ordered HgS₀.₂₅Se₀.₅Te₀.₂₅ (I-42m); revPBE0 (remark: doubtful: it includes the strain energy of another functional's geometry); relative energy vs. P-4m2 ordering: 2.037 meV per atom
ordered Hg₀.₅Cd₀.₅Se₀.₅Te₀.₅ (Fmm2); DFT (PBEsol); relative energy vs. P-4m2 ordering: -0.685 meV per atom
ordered CdS₀.₅Se₀.₂₅Te₀.₂₅ (C2); B3LYP (remark: doubtful: it includes the strain energy of another functional's geometry); relative energy vs. P-4m2 ordering: -4.246 meV per atom
AgGaTe₂ (silver gallium telluride) (Ima2); DFT (PBEsol); relative energy vs. P-4m2 ordering: 31.81 meV per atom
ordered Mg₀.₅Cd₀.₂₅Zn₀.₂₅Te (Pmm2); hybrid DFT (HSE06); relative energy vs. P-4m2 ordering: -2.426 meV per atom
Ti₂RhNiAg₂Al₂ (F222); rev-vdW-DF2 (remark: doubtful: it includes the strain energy of another functional's geometry); relative energy vs. P-4m2 ordering: 76.73 meV per atom
CsK3S2 (Fmmm); PBE0 (remark: doubtful: it includes the strain energy of another functional's geometry); relative energy vs. P-4m2 ordering: -1.661 meV per atom
In₄BiAs₂Sb (C222), C222 ordering; DFT (r2SCAN); relative energy vs. P-4m2 ordering: 0.434 meV per atom
Hf₂IrPtCu₂Al₂ (Fmm2); MS0 (remark: doubtful: it includes the strain energy of another functional's geometry); relative energy vs. P-4m2 ordering: 83.39 meV per atom
Ti₂CrCoPt₂Al₂ (Pmmm); DFT (r2SCAN) (remark: doubtful: it includes the strain energy of another functional's geometry); relative energy vs. P-4m2 ordering: 66.85 meV per atom